Formula, Space group, Method, Lowest optical-branch frequency at the BZ center (negative for an imaginary mode) [cm^-1]
GaBP2, P3m1, MACE-MPA-0 (machine-learned potential), 120.7
Sn2SiGe3, P3m1, GGA-PBEsol, 40.30
NiPdGe2, Pmn21, PET-OMat-S (machine-learned potential), 82.77
HfSnS2Se2, Pm, PET-OMat-S+D3(BJ) (machine-learned potential), 52.37
InGaSe2, P6_3mc, PBE+D3(BJ), 18.89
In3Ga2P2As3, R3m, MACE-MPA-0+D3(BJ) (machine-learned potential), 32.66
Ga2Al3As4Sb, R3m, PET-OMAD-S (machine-learned potential), 39.31
La2NiS4, I4/mmm, MACE-MPA-0 (machine-learned potential), 23.18